DFT results

Crystal, Symmetry, Case, Theory, Remark, Result
GeBi2Sb2Te7, "P3m1, no. 156", "neutral Bi vacancy (V_Bi) (site 1 of 2), 48-atom cell", LDA, doubtful, net spin moment of the cell 0.211 μB; largest spin moment on one atom 0.019 μB
SnPbGe2Se4, P4/mmm, -, r2SCAN, -, formation energy -0.28 eV/atom
hafnium vanadium sulfide HfVS4, "P2/m, no. 10", "sheet, 1 layer", LDA, -, work function 5.99 eV
indium gallium phosphide In2GaP3, "I-4m2, no. 119", "(100) face, 4.0 Å film", PBEsol, -, electron affinity 3.87 eV
silver copper oxide AgCu3O2, "Cmce, no. 64", -, LDA, -, hole mass (harmonic mean over directions) 0.300 m_e
ScAlN2, P4/mmm, "neutral Sc vacancy, 32-atom cell, from the pure elements", PET-OMat-S (machine-learned potential), -, formation energy 8.98 eV
AgInTe2 (silver indium telluride), "R-3m, no. 166", "neutral Te-on-Ag antisite defect (Te_Ag), 28-atom cell, from the pure elements", optB88-vdW, doubtful: it includes the strain energy of another functional's geometry, formation energy 0.30 eV
LaSi2NbO8, "I-4m2, no. 119", "neutral Si vacancy (V_Si) (site 1 of 2), 36-atom cell, from the pure elements", PBE, doubtful: it includes the strain energy of another functional's geometry, formation energy 10.16 eV